We ran DFT-PBEsol on PtAuZn (I4mm, #107) and found that its lowest optical phonon at the zone centre (negative if imaginary) is 76.19 cm⁻¹, its resistivity from phonons at 300 K (in the basal plane) is 4.857 μΩ cm, its resistivity from phonons at 300 K (along c) is 4.734 μΩ cm, its electron-phonon coupling constant λ is 0.207 and its electrons' mean free path at 300 K is 21.62 nm.

When delafossite CuInO2 (-1.5% uniaxial strain along [11-20]) is calculated with DFT-HSE06, the calculated band gap is 1.7 eV.

We ran DFT-HSE06 on CdPbF6 (R-3, #148) (remark: doubtful: it relaxed to a cell whose proportions differ from the given one's by over 8%; without LO-TO splitting) and found that its highest zone-center phonon is 572 cm-1.

When Mg2GeO4 (spinel, Fd-3m) is measured, the optical gap is 5.1 eV (film, spectroscopic ellipsometry). When Mg2GeO4 (Fd-3m, #227) is calculated with DD-r2SCANH, the calculated smallest direct gap is 7.066 eV.

We ran rSCAN on TiRuNiZn (Pmmm, #47) and found that its formation energy is -0.5 eV/atom.

When VW2CN2 (Amm2, #38) is calculated with DFT-PBEsol, the volume is 10 Å³/atom.

We ran HSE06+BSE on HfGeO4 (I41/a, #88) (+2.4% uniaxial strain along [100], other dimensions held) and found that its refractive index at 589 nm with excitons is 2.120.

We ran DFT-HSE06 on CaLaZn (I4mm, #107) and found that its lowest optical phonon at the zone centre (negative if imaginary) is 101.0 cm⁻¹.

We ran PET-OMat-S (machine-learned potential) on InGa3N3As (Cm, #8) (remark: without LO-TO splitting) and found that its highest zone-center phonon is 574 cm-1.

We ran PBEsol on HSE06 bands with spin–orbit coupling on ZrSi3C4 (Amm2, #38) and found that its electron mobility at 300 K (mean over directions) is 540.4 cm²/(V s) and its hole mobility at 300 K (mean over directions) is 31.39 cm²/(V s).

We ran DFT-r2SCAN on NaZnAsO4 (I-4, #82) (-1% uniaxial strain along [100]) and found that its lattice constant c is 7.789 Å, its density is 3.788 g/cm³, its mean distance to the nearest neighbour is 1.823 Å and its mean transverse strain is 0.552 %.

We ran DFT-HSE06 on Cs2NaTaTeSe3 (Cm, #8) (remark: doubtful: it includes the strain energy of another functional's geometry) and found that its energy of mixing from Cs2NaTaSe4 and Cs2NaTaTe4 in the I-42m structure is -3.112 meV/atom.

When montroydite (HgO) (+2% biaxial strain in the (001) plane) is calculated with DFT-r2SCAN, the calculated smallest direct gap is 1.936 eV.

When ordered Mg0.25Cd0.25Zn0.5S (I-4, #82) is calculated with N12-SX (remark: doubtful: it includes the strain energy of another functional's geometry), the energy of mixing from CdZnS2 and MgZnS2 in the I-42d structure is -0.108 meV/atom.

We ran r2SCAN+D3(BJ) on InSbSSe2 (P3m1, #156) (+3% shear strain between [11-20] and [1-100]) and found that its energy relative to the unstrained cell is 1.385 meV/atom and its shear stress is 0.538 GPa.

We ran MACE-MPA-0 (machine-learned potential) on RhPt5 (Cmmm, #65) and found that its lowest optical phonon at the zone centre (negative if imaginary) is 94.90 cm⁻¹.